At the r2SCAN level, Ca₄TiSn₃Si₄O₂₀ (space group P1̄) shows an average volume per atom of 12 A^3/atom. At the r2SCAN + SOC level, Cs₂Te₃ (space group Cmc2₁) shows a valence-band spin-splitting energy of 31 meV, a spin-orbit-induced spin splitting in the conduction band of 0.00 meV and a conduction-band spin-splitting coefficient α of 0.11 eV Å. According to r2SCAN, V₂Ir₉Pt (space group P4/mmm) has an average interband contribution to Im(ε) in the 800–2500 nm range of 83. According to r2SCAN+rVV10, Y2In3PaTe6 (space group C2/m) has a mean Bader effective charge QB of Y of 1.79 e, a mean Bader effective charge QB of In of 0.56 e, a mean Bader effective charge QB of Pa of 1.77 e and a mean Bader effective charge QB of Te of -1.17 e. According to r2SCAN, Cu2MnSnSe2S2 (space group C2) has an electric field gradient Vzz at Cu of -1.67 ×10²¹ V/m², an asymmetry parameter of the electric field gradient at Cu of 0.53, a magnitude of the Cu quadrupole coupling constant of 8.87 MHz, a highest nuclear quadrupole resonance frequency of copper of 4.64 MHz, an electric field gradient Vzz at Mn of 1.41 ×10²¹ V/m² and an asymmetry parameter of the electric field gradient at Mn of 0.68. At the r2SCAN level, Mn2Zn3Ga (space group C2/m) shows an average volume per atom of 14 A^3/atom. According to r2SCAN, MgZn3S4 (space group I-42m) has an electric field gradient Vzz at Mg of 0.008 ×10²¹ V/m², an asymmetry parameter of the electric field gradient at Mg of 0.00, a magnitude of the Mg quadrupole coupling constant of 0.040 MHz, a highest nuclear quadrupole resonance frequency of magnesium of 0.012 MHz, an electric field gradient Vzz at S of -4.16 ×10²¹ V/m² and an asymmetry parameter of the electric field gradient at S of 0.11. According to r2SCAN+rVV10, SeF (space group P1) has a Pugh's ratio B/G of 2.01, a longitudinal sound velocity of 2.31 km/s, a transverse sound velocity of 1.26 km/s, a mean acoustic wave velocity of 1.41 km/s, a θD of 153 K and a κ_min of 0.36 W/m-K.